Simulation summary

ScAgAu2Al2 [P-3m1]; r2SCAN; ε″ (interband, 0.5 eV): 51; ε″ (interband, 0.75 eV): 65; ε″ (interband, 1 eV): 34; ε″ (interband, 1.25 eV): 22; ε″ (interband, 1.5 eV): 20; ε″ (interband, 2 eV): 16